Calculated properties

AuYCaTe3 [Cmcm, No. 63] by PET-MAD-S 1.6 (machine-learned potential) → formation enthalpy -1.3 eV per atom
Al2CuNaO4 [R-3m, No. 166], 1 + 1 superlattice by GAM → formation enthalpy -1.7 eV per atom
CuRuAlCo [I4/mmm, No. 139] by PET-OMat-S (machine-learned potential) → formation enthalpy -0.2 eV per atom
MgAgAsS4 [I-4, No. 82] by r²SCAN → formation enthalpy -0.5 eV per atom
RuCrZrTa [P4mm, No. 99] by OFR2 → formation enthalpy -0.2 eV per atom
IrLaGe2Si [I4mm, No. 107] by MACE-MPA-0 (machine-learned potential) → formation enthalpy -0.8 eV per atom
Ag2SrSe2 [I4/mmm, No. 139] by MS2 → formation enthalpy -0.8 eV per atom
Ag2BeSiTe4 [I-4, No. 82] by LDA (remark: doubtful: it includes the strain energy of another functional's geometry) → formation enthalpy -0.1 eV per atom